Calculated properties

1. zinc indium selenide (Zn₃In₂Se₆) (R3, No. 146), substitutional cobalt on the zinc site: r²SCAN+rVV10 with HSE06 band edges number of unpaired electrons (q = +1) 4, number of unpaired electrons (q = 0) 3
2. rhombohedral BiAlO3 (R3c), interstitial Al: r²SCAN with HSE06 band edges (remark: further charges may be stable) number of unpaired electrons (q = +3) 0.00, number of unpaired electrons (q = +2) 1